Compound & Space group & Theory & Electrons per atom (filled shells, Ge 4p) & Band centre from the valence band top (filled shells, Ge 4p) [eV] & Electrons per atom (filled shells, N 2p) & Band centre from the valence band top (filled shells, N 2p) [eV] \\
\hline
BaY$_2$GeN$_4$ & Cmcm, no. 63 & DFT-r2SCAN & 1.2 & -3.82 & 4.3 & -1.77 \\